DFT results

We ran r2SCAN+rVV10 on a free-standing (-101) film of 8 cation layers cut from monoclinic (P21/c) ZrO2 (at +3% biaxial strain, bare) (remark: not checked against measurements) and found that its in-plane stress along the 5.39 Å cell edge in the bulk crystal at the same strain (tensile positive) is 11.36 GPa, its transverse in-plane stress in an equally strained bulk crystal (⊥ to the cell's 5.39 Å side, tension taken as positive) is 9.85 GPa, its abs(σxy) of the bulk at equal strain (x ∥ 5.39 Å cell edge, xy = film plane) is 0.02 GPa, its in-plane surface stress τ in the direction of the 5.39 Å cell vector (positive in tension) is -4.63 N/m, its surface stress τ transverse to the 5.39 Å unit-cell edge (τ > 0 tensile) is 0.91 N/m and its shear surface stress along the 5.39 Å cell edge (absolute value) is 0.02 N/m.